When ZnHgMg₂S₄ (No. 8) (biaxial ε∥ = -3%, (010) plane) is calculated with DD-RSH-CAM, the theoretical E_gap is 3.07 eV.
When C₁₂H₄N₄S₃ (No. 33) (external pressure of 3 GPa) is calculated with DD-r2SCANH, the theoretical E_gap is 2.13 eV.